Simulation summary

1. Al2SSe2 (I4_1md, #109): r2SCAN50 calculated largest eigenvalue gap in the neighborhood of the Fermi level 6.061 eV, calculated electronic gap between occupied and empty levels 6.061 eV
2. MgAl2Se4 (R-3m, #166): HSE06+D3 cell volume per atom 24.1 Å3/atom
3. (11-20)-oriented CdIn4Sb4S surface (R3m, #160), 9.1 Å film: PBEsol calculated band gap 0.92 eV
4. Y3Ni6Al2 (Im-3m, #229), tin substitutional on aluminum, 1 in 8: r2SCAN lattice parameter a 8.911 Å, mean distance between the dopant and its 6 nearest neighbours 2.568 Å, change in cell volume per atom 1.015 %
5. Hf2Ta3NbC6 (P-1, #2): r2SCAN N(E) within ~0.4 eV of E_F 0.273 states/eV per atom
6. Mg3Y3RhPd2 (P-62m): PBEsol N(E) within ~0.2 eV of E_F 0.713 states/eV per atom, Voigt–Reuss–Hill shear modulus 26.24 GPa, E_Hill 71.00 GPa, elastic stiffness constant C11 111.1 GPa, elastic stiffness constant C12 61.53 GPa, elastic stiffness constant C13 69.47 GPa
7. PdNi5 (P-3m1, #164): r2SCAN+rVV10 cell volume per atom 11.3 Å3/atom
8. HfTi2VO8 (Immm, #71): SevenNet-l3i5 (machine-learned potential) lowest ω_opt(Γ) (< 0 if imaginary) -104.1 1/cm